Simulation summary

Crystal & System & Theory & Remark & Result \\
\hline
amorphous Ga-Zn mixed oxide with a molar Ga-to-Zn ratio of 1:1 & O atom (neighbours Ga at 1.89 Å (which has 5 O), Ga at 1.97 Å (4 O), Zn at 2.05 Å (4 O), Zn at 2.11 Å (4 O)), non-defective cell, melt-quench realization 7, spectrum broadened by 1 eV, photon energies calibrated using the experimental ZnO peak & r2SCAN with a full core hole & such values missed their lab check; a learned potential made the glass & photon energy at which the O K-edge absorption cross section first reaches 0.25 Mb 532.68 eV; centroid energy of the O K-edge absorption spectrum between 528 and 548 eV 538.67 eV; photon energy of the 1st of 3 absorption maxima at the oxygen K edge 534.9 eV; O K-edge photoabsorption peak location (no. 2 of 3) 536.4 eV; hν at O K-edge XAS peak 3 of 3 538.9 eV \\
solid Zn(C17H32N3)2 (C17H32N3 has SMILES CCN(CC)C(=NC1CCCCC1)[N-]C1CCCCC1) & molecular crystal, space group P21/c, 4 formula units per primitive cell & PBE0-D4//rev-vdW-DF2 & the same calculation in rev-vdW-DF2 missed its lab check on differences between like compounds & ΔE$_{sub}$ (static, no vibrations) 163.1 kJ mol⁻¹; approximate solid-to-gas enthalpy change at 298 K (static energy change − 2RT) 158.2 kJ mol⁻¹; D4 term of the sublimation energy excluding zero-point and thermal effects 192.9 kJ mol⁻¹ \\
hydroxylated monoclinic ZrO2(-111), with 4.5 bridging OH per nm² & band of the antisymmetric Hf-O stretch of O bonded to Hf and Zr (mixed with the Zr-O stretch of O bonded to Hf and Zr; antisymmetric Zr-O stretch of O bonded to Hf and three Zr; 2 modes per cell) at the reacting site after the step O-H* + O-HfCl3* → (O)2HfCl2* + HCl (earlier: HfCl4 binds at O-H and loses Cl as HCl), 1.3 nm² cell & PBEsol & such values missed their lab check in r2SCAN+rVV10; the product may have lower forms; less sure, as it couples to atoms that were held & intensity-weighted ⟨ν̃_harm⟩ 544 cm-1 \\
α-cristobalite SiO$_2$ (101) slab, NH$_2$ coverage 4.9 nm⁻² & etch step (*O)3Si(OH) + H2O(g) + H2O(g) → (*O)2Si(OH)2 + *OH + H2O(g) (H2O breaking the Si-O back bond, with a second H2O as the proton's relay), periodic slab with a lateral area of 1.63 nm² & HSE06-D3(BJ)//r2SCAN+rVV10 with a ωB97M-V cluster correction & not checked against measurements; the surface is metastable, as it has a lower form & co-adsorption energy of the two reactant molecules (negative if bound) -1.11 eV; reaction energy ΔE$_r$ (free reactants → free products) 0.58 eV; ΔE$_{rxn}$ from isolated reactants to adsorbed products (before desorption) 0.17 eV \\
an extra O atom in amorphous Ru50Ti50 & in one cell, at the most stable site, with nearby atoms Ti 1.94, Ti 1.95, Ti 1.97, Ti 1.98 Å away, without zero-point energy & r²SCAN & not checked against measurements; a learned potential made the glass & solution energy E$_s$ per dissolved atom at the energetically preferred site, from O$_2$ gas (spin S = 1) -4.63 eV \\
heavily doped AlSb (F-43m) with 3.12% substitution of Sb by O ([O] = 5.4×10²⁰ cm⁻³) & periodic array of neutral dopants, undoped r2SCAN+rVV10 lattice, site symmetry 3m, no SOC & TASK on r2SCAN geometries & not checked against measurements & ΔE on doping (lowest sublevel of the split CB edge, majority spin) -0.023 eV; spectral weight of the lowest level arising from conduction-band-edge splitting in the majority-spin channel 76 %; ΔE on doping (2nd-lowest sublevel of the split CB edge, majority spin) 0.269 eV; second-lowest split CB-edge level spectral weight, majority spin 10 % \\
N DB with two Si back bonds and one Ga back bond near the Si$_3$N$_4$/Al$_{0.25}$Ga$_{0.75}$N interfaces on the polar faces & 1.4 Å into the amorphous Si3N4 from interface 1, the metal face, (0001), of Al0.25Ga0.75N against Si3N4, total charge 0, reaction: N-H → bare N + H on a nearby anion & RPBE + transition-state theory with a kT/h prefactor & one path at one site in one model; a route with other bond changes is lower; not checked against measurements & lg(k$_f$/s⁻¹), ZPE-corrected, at 125 °C 0.5; lg(k$_f$/s⁻¹), ZPE-corrected, at 400 °C 5.8 \\
amorphous In-Ga-Zn oxide (In:Ga:Zn = 4:1:1) & Ga atom (bonded to 4 O; 3.01 Å from the defect) at an O vacancy holding one H (charge +1; as H on metal; the missing O was bonded to 4 In; nearest metals In at 2.1 Å, In at 2.3 Å, In at 2.5 Å, In at 2.6 Å and Ga at 3.3 Å) & HSE06 on r2SCAN geometries & such values missed their lab check; a learned potential made the glass & quadrupole interaction constant C_Q of the ⁷¹Ga nucleus 13.8 MHz \\
one Mn atom dissolved in the fluorosilicate dielectric (SiOF) with 7% F & charge state 0, averaged over the lowest-energy site in each cell & HSE06 on r2SCAN geometries & not checked against measurements; the glass is a bond-switching model & solution energy referenced to the isolated Mn atom -0.73 eV \\
interstitial H in amorphous In-Si oxide (In:Si = 14:1) & - & DD-PBE0 & a learned potential made the glass; not checked against measurements & std. dev. over sites of the lowest single-hop barrier for the proton to move to another O, charge +1 0.14 eV \\
amorphous In-Zn mixed oxide with a molar In-to-Zn ratio of 5:1 & O atom (of a hydroxyl; neighbours In at 2.17 Å (which has 6 O), In at 2.25 Å (6 O), In at 2.25 Å (5 O); H at 0.987 Å; 0.99 Å from the defect) at interstitial H (charge +1; as a hydroxyl; nearest metals In at 2.6 Å, In at 2.7 Å, In at 2.7 Å, In at 2.8 Å and In at 2.8 Å) & HSE06 ΔSCF on r2SCAN geometries & a learned potential made the glass; without the cell's charged background, about 0.2 eV higher per unit of positive charge & O 1s core-level shift (CLS) from the mean O binding energy in the pristine film 1.63 eV \\
amorphous In-Ga-Zn oxide (In:Ga:Zn = 1:1:2) & Ga atom (bonded to 4 O; 3.59 Å from the defect) (the lower in shift of 2 such) at an O vacancy holding two H (charge 0; as two H on metals; the missing O was bonded to 1 In, 1 Ga and 2 Zn; nearest metals In at 2.1 Å, Zn at 2.1 Å, Zn at 2.1 Å, Ga at 2.5 Å and Zn at 3.4 Å) & r²SCAN & not checked against measurements; a learned potential made the glass; with the core hole its sign may differ & initial-state contribution to the Ga 1s binding energy shift from the average over Ga atoms in the defect-free film 0.12 eV; ΔE$_B$(Ga 1s, initial state) with respect to the same site in the defect-free cell 0.08 eV \\